First-principles data

GeSc2Se2Te2 (space group I-4m2), (001) biaxial strain, ε = -2% by r2SCAN => out-of-plane strain ε_⊥ for the (001) orientation 0.592 %
Mo2N (space group I41/amd), +3% biaxial strain in the (001) plane by PBEsol => out-of-plane strain ε_⊥ for the (001) orientation -3.045 %
magnesium cadmium iron oxide Mg6CdFeO8 (space group P4/mmm), (001) biaxial strain, ε = +0.5% by PBE => out-of-plane strain ε_⊥ for the (001) orientation -0.430 %
strontium hafnium tin oxide Sr2HfSnO6 (space group I4/m), (001) biaxial strain, ε = -0.5% by PBEsol => out-of-plane strain ε_⊥ for the (001) orientation 0.304 %
GeSi5N8 (space group I-4), +1% biaxial strain in the (001) plane by PBEsol => out-of-plane strain ε_⊥ for the (001) orientation -1.109 %
Ruddlesden-Popper Sr2SnO4 (space group I4/mmm), (001) biaxial strain, ε = +1% by r2SCAN => out-of-plane strain ε_⊥ for the (001) orientation -0.626 %
zircon-type BiVO4, (001) biaxial strain, ε = +1.2% by PBE => out-of-plane strain ε_⊥ for the (001) orientation -0.716 %
Fe13Co3 (space group P4/mmm), -3% biaxial strain in the (001) plane by PBE => out-of-plane strain ε_⊥ for the (001) orientation 3.898 %
sodium copper oxide NaCuO (space group I4/mmm), (001) biaxial strain, ε = +1% by PBEsol => out-of-plane strain ε_⊥ for the (001) orientation -0.530 %
ZnIn2Se4 (space group I-4), +2.25% biaxial strain in the (001) plane by r2SCAN => out-of-plane strain ε_⊥ for the (001) orientation -2.359 %
defect chalcopyrite HgGa2Se4 (space group I-4), (001) biaxial strain, ε = -1% by r2SCAN => out-of-plane strain ε_⊥ for the (001) orientation 1.130 %
TaN (space group I41md), -2% biaxial strain in the (001) plane by r2SCAN => out-of-plane strain ε_⊥ for the (001) orientation 0.930 %
barium lead tin oxide Ba2PbSnO6 (space group P4/mmm), (001) biaxial strain, ε = -0.5% by r2SCAN => out-of-plane strain ε_⊥ for the (001) orientation 0.289 %
intermetallic Fe2Co5 (space group I4/mmm), (001) biaxial strain, ε = -0.5% by LDA (remark: doubtful) => out-of-plane strain ε_⊥ for the (001) orientation 0.443 %
Ba2TiSi2O8 (space group P4bm), (001) biaxial strain, ε = +1.5% by r2SCAN => out-of-plane strain ε_⊥ for the (001) orientation -1.524 %
lanthanum iron cobalt silicide La2FeCoSi2 (space group P-4m2), (001) biaxial strain, ε = -0.75% by PBEsol => out-of-plane strain ε_⊥ for the (001) orientation 0.806 %
RuCu2Al6 (space group I4/mmm), -1.5% biaxial strain in the (001) plane by PBEsol => out-of-plane strain ε_⊥ for the (001) orientation 1.648 %
YPd3Ge (space group P4mm), +1% biaxial strain in the (001) plane by PBEsol => out-of-plane strain ε_⊥ for the (001) orientation -1.063 %
hafnium zirconium titanium oxide Hf2ZrTiO8 (space group P-42m), (001) biaxial strain, ε = -1.5% by PBE => out-of-plane strain ε_⊥ for the (001) orientation 1.311 %
intermetallic FeCo3 (space group P4/mmm), (001) biaxial strain, ε = +2% by PBEsol => out-of-plane strain ε_⊥ for the (001) orientation -2.585 %
hafnium zirconium oxide HfZrO4 (space group I41/a), (001) biaxial strain, ε = +3% by r2SCAN => out-of-plane strain ε_⊥ for the (001) orientation -1.050 %
lead calcium tantalum oxide Pb2CaTa3O9 (space group P4/mmm), (001) biaxial strain, ε = -0.5% by PBEsol => out-of-plane strain ε_⊥ for the (001) orientation 0.276 %
alpha-SnO (space group P4/nmm), -2.4% biaxial strain in the (001) plane by PBE+D3(BJ) => out-of-plane strain ε_⊥ for the (001) orientation 1.479 %
intermetallic AlNbRu6 (space group P4/mmm), (001) biaxial strain, ε = +2.4% by r2SCAN => out-of-plane strain ε_⊥ for the (001) orientation -3.382 %